Simulation summary

P1 Pd6 Sb2 [P6̄2m, No. 189] / PET-MAD-S 1.6 (machine-learned potential) / second-order elastic constant C44: 23.56 GPa / Poisson's ratio from the Hill-averaged bulk and shear moduli: 0.408 / longitudinal acoustic velocity (polycrystalline average): 4.017 km s⁻¹ / transverse wave speed cT in a polycrystalline solid: 1.584 km s⁻¹ / θD from the mean sound velocity: 209.8 K
ordered MgS₀.₅Te₀.₅ [P3m1, No. 156] / DFT (PBEsol) / second-order elastic constant C44: 11.99 GPa / Poisson's ratio from the Hill-averaged bulk and shear moduli: 0.358 / longitudinal acoustic velocity (polycrystalline average): 4.443 km s⁻¹ / transverse wave speed cT in a polycrystalline solid: 2.092 km s⁻¹ / θD from the mean sound velocity: 232.2 K